DFT results

A (010)-oriented surface of FO3SeY (space group P2_1/m, No. 11) (film 10.5 angstroms in thickness) was studied in r²SCAN+D3(BJ)-ATM, where its E_vac − E_CBM equals 2.66 eV.

BiC2GeHf4 (space group P-6m2, No. 187) was studied in HSE06, where its DOS near EF (about ±0.4 eV) equals 0.345 states/eV per atom.

A (100)-oriented surface of Pb4S5Sn (space group I4/m, No. 87) (film 4.6 angstroms in thickness) was studied in r²SCAN+rVV10, where its γ_surf equals 0.54 J m-2.

Within HSE06, Te substituting for Se (next to 3 Ag, 1 Bi and 2 Sb) in Ag2BiSbSe4 (space group Imma) (1 in 16) (remark: doubtful: it includes the strain energy of another functional's geometry) is found to have a substitution energy E_sub of 0.27 eV.

A (110) film of ScAuAgGa (about 9 Å thick) was studied in PBEsol, where its lattice constant a equals 4.595 angstrom, its cell length b equals 6.498 angstrom, its average nearest-neighbour interatomic distance equals 2.694 angstrom and its separation of the outermost nuclei along the surface normal equals 8.089 angstrom.

Within PET-MAD-S 1.6 (machine-learned potential), MoNbTa2W6 (space group Amm2, No. 38) is found to have a G_VRH of 94.98 GPa, an isotropic Young's modulus in the Voigt–Reuss–Hill (VRH) scheme of 245.9 GPa, a maximum phonon frequency at Γ (simulation cell) of 231.4 cm^-1, a mixing enthalpy with respect to Fmm2 TaW3Mo and Fmm2 TaW3Nb of -12.69 meV per atom, an isotropic Poisson ratio (VRH) of 0.294 and a polycrystalline P-wave velocity of 4.421 km/s.

Within r²SCAN+SOC, the (001) surface of ScPtGe (space group Pnma) (14.8 Å film) is found to have a work function φ of 3.51 eV.

As measured, undoped Ta2O5 (phase not stated) has a band gap of 4.2 eV (300 K). Ir substituting for Ta in Ta2O5 (space group Cmmm) (1 in 8) was studied in B3PW91 (remark: doubtful), where its calculated maximum gap around the Fermi energy equals 1.802 eV.

Within LDA, the Cd(Ag) defect in AgLaOSe (space group P4/nmm, No. 129) (1-in-8 replacement) (remark: doubtful: it includes the strain energy of another functional's geometry) is found to have a substitution energy E_sub of 0.78 eV.

The Br(I) defect in a sheet of AcIPt (Br doping level: 12.5%) was studied in HSE06, where its avg. dopant–NN distance (3 neighbors) equals 3.227 angstrom.

Zr3TiAs4 (space group P3m1) was studied in r²SCAN+SOC, where its DOS near EF (about ±0.2 eV) equals 0.358 states/eV per atom.

Within HISS, a (10-11)-oriented surface of Ba2H2Se (space group P-3m1, No. 164) (film 6.9 angstroms in thickness) is found to have an ionization potential (IP) of 4.33 eV.

Cd3Hg2S4Se (space group Imm2, No. 44) was studied in Stillinger-Weber (force field), where its G_VRH equals 31.88 GPa, its isotropic Young's modulus in the Voigt–Reuss–Hill (VRH) scheme equals 81.68 GPa, its maximum phonon frequency at Γ (simulation cell) equals 365.7 cm^-1, its mixing enthalpy with respect to Imm2 Cd3Hg2Se5 and Imm2 Cd3Hg2S5 equals 0.275 meV per atom, its isotropic Poisson ratio (VRH) equals 0.281 and its polycrystalline P-wave velocity equals 4.123 km/s.

A (11-20)-oriented surface of KLuO2 (space group R-3m, No. 166) (film 5.0 angstroms in thickness) was studied in PBEsol, where its γ_surf equals 1.38 J m-2.

Within r2SCAN, a (111)-oriented surface of Cu3Pt (space group Pm-3m, No. 221) (film 10.6 angstroms in thickness) is found to have a work function φ of 5.02 eV.

Within PBEsol, the Pd(Ni) defect in ilmenite NiO3Ti (space group R-3, No. 148) (1-in-8 replacement) (remark: not the ground state) is found to have a total spin magnetic moment of the cell of 12 μ_B and a largest single-site spin moment (m_max) of 1.511 μ_B.